Si substituting for In (site 2 of 2) in In2Ga4BP7 in Cm (1 in 4) was studied in GGA-PBEsol (remark: doubtful: it relaxed to a cell whose proportions differ from the given one's by over 8%), where its substitution energy equals 0.43 eV. A tantalum-for-tungsten substitution (TaW) in HfO8W2 in P-3m1, no. 164 (1 in every 6 substituted) was studied in HSE06 (remark: doubtful: it includes the strain energy of another functional's geometry), where its substitution energy equals 0.43 eV. Within r²SCAN, a phosphorus-for-arsenic substitution (PAs) in As2Cu2U in P-3m1, no. 164 (1 in every 18 substituted) (remark: doubtful: it includes the strain energy of another functional's geometry) is found to have a substitution energy of -0.39 eV. A magnesium-for-zinc substitution (MgZn) in wurtzite TeZn (1 in every 18 substituted) was studied in PET-MAD-S 1.6+D3(BJ) (machine-learned potential), where its substitution energy equals -0.89 eV. A selenium-for-sulfur substitution (SeS) (next to 3 Cu and 1 Ge) in Cu2GeS3 in Imm2, no. 44 (1 in every 15 substituted) was studied in HSE06, where its substitution energy equals 0.28 eV. An indium-for-aluminum substitution (InAl) in pseudobrookite-type Al2O5Ti (1 in every 12 substituted) was studied in r2SCAN+rVV10 (remark: doubtful: the cell isn't fully relaxed), where its substitution energy equals 4.64 eV. Within HSE06, a beryllium-for-silicon substitution (BeSi) in β-O4SiSr2 in P2_1/c, no. 14 (1 in every 4 substituted) is found to have a substitution energy of 6.27 eV. A nickel-for-rhodium substitution (NiRh) in AgMg5Rh in P4/mmm, no. 123 (1 in every 4 substituted) was studied in BEEF-vdW, where its substitution energy equals 1.00 eV. A chromium-for-molybdenum substitution (CrMo) in Mo2Se8TaW in P-6m2, no. 187 (1 in every 6 substituted) was studied in MACE-MPA-0 (machine-learned potential) (remark: doubtful: it includes the strain energy of another functional's geometry), where its substitution energy equals 0.99 eV. Within GGA-PBEsol, an arsenic-for-gallium substitution (AsGa) in Ga2S2Te in I4_1md, no. 109 (1 in every 12 substituted) is found to have a substitution energy of 2.32 eV. Within r²SCAN, a gallium-for-gold substitution (GaAu) (site 2 of 3) in Au5Cu6Zn in Immm, no. 71 (1 in every 15 substituted) is found to have a substitution energy of -0.15 eV. A tellurium-for-silver substitution (TeAg) (site 1 of 2) in Ag3PSe4 in Pmn2_1, no. 31 (1 in every 12 substituted) was studied in HSE06, where its substitution energy equals 1.55 eV. Within r2SCAN+rVV10, Mn substituting for Fe in Zr2FePtSb2 in I-42d (1 in 4) (remark: doubtful) is found to have a substitution energy of 0.49 eV. A ruthenium-for-cobalt substitution (RuCo) in BaCoGa6 in P4/mmm, no. 123 (1 in every 4 substituted) was studied in SevenNet-l3i5 (machine-learned potential), where its substitution energy equals -0.27 eV. A germanium-for-vanadium substitution (Ge_{V}) in L12 Co3V (1 in every 8 substituted) was studied in LDA, where its substitution energy equals 0.34 eV. A platinum-for-nickel substitution (PtNi) in NiSiZr in P4/nmm, no. 129 (1 in every 8 substituted) was studied in GGA-PBEsol, where its substitution energy equals -0.34 eV. Within r²SCAN, a cesium-for-barium substitution (CsBa) in BaO3Ti in P2_1/m, no. 11 (1 in every 6 substituted) is found to have a substitution energy of 5.01 eV. An yttrium-for-lanthanum substitution (YLa) (site 3 of 4) in Al2InLa9 in P4/mmm, no. 123 (1 in every 18 substituted) was studied in HSE06 (remark: doubtful: it includes the strain energy of another functional's geometry), where its substitution energy equals 0.13 eV. Within r²SCAN, Si substituting for Au in delta-AuSn in P63/mmc (1 in 16) is found to have a substitution energy of 1.20 eV. A zinc-for-iron substitution (ZnFe) (next to 3 Co, 7 Fe and 4 Ga) in CoFe4Ga2 in R-3m, no. 166 (1 in every 16 substituted) was studied in r²SCAN, where its substitution energy equals 0.25 eV. A germanium-for-arsenic substitution (GeAs) (site 1 of 6) in As6Ga5In2P in Cm, no. 8 (1 in every 18 substituted) was studied in optPBE-vdW (remark: doubtful: it includes the strain energy of another functional's geometry), where its substitution energy equals 0.97 eV. Within r²SCAN, a platinum-for-iridium substitution (PtIr) in CrIr3 in Pm-3m, no. 221 (1 in every 24 substituted) (remark: doubtful: it includes the strain energy of another functional's geometry) is found to have a substitution energy of -0.06 eV. A silicon-for-phosphorus substitution (SiP) (next to 2 Al and 2 B) in Al3B2GaP6 in C2, no. 5 (1 in every 18 substituted) was studied in r2SCAN+D3(BJ), where its substitution energy equals 1.85 eV. Within PET-MAD-S 1.6 (machine-learned potential), an indium-for-gallium substitution (InGa) in Ga4GeSb2Te in I-42m, no. 121 (1 in every 16 substituted) is found to have a substitution energy of 0.13 eV. Within GGA-PBEsol, a sulfur-for-oxygen substitution (S_{O}) (site 5 of 7) in beta-BaO14P4V2 (1 in every 28 substituted) is found to have a substitution energy of 3.28 eV. Within r²SCAN, S substituting for O (site 3 of 4) in Y3BiO7 in Cmcm (1 in 28) is found to have a substitution energy of 3.75 eV. A tin-for-ruthenium substitution (SnRu) (site 2 of 2) in 9R-BaO3Ru in R-3m, no. 166 (1 in every 6 substituted) was studied in GGA-PBEsol, where its substitution energy equals -0.85 eV. An oxygen-for-nitrogen substitution (ON) in AsCNTi3 in P-3m1, no. 164 (1 in every 8 substituted) was studied in r²SCAN, where its substitution energy equals -1.18 eV. Within LDA, Nb substituting for Hf in HfIrAl5 in P4/mmm (1 in 4) (remark: doubtful: it includes the strain energy of another functional's geometry) is found to have a substitution energy of 0.71 eV. Within MS-PBEl, Lu substituting for W in D019 WIr3 in P63/mmc (1 in 6) (remark: doubtful: it includes the strain energy of another functional's geometry) is found to have a substitution energy of -0.82 eV. Within PET-OMat-S (machine-learned potential), a germanium-for-gallium substitution (GeGa) (site 5 of 6) in As5Ga6InP2 in Imm2, no. 44 (1 in every 12 substituted) is found to have a substitution energy of 1.13 eV. Na substituting for As (6-fold site) in As2Se3 in C2/m (1 in 12) was studied in rVV10, where its substitution energy equals -0.44 eV.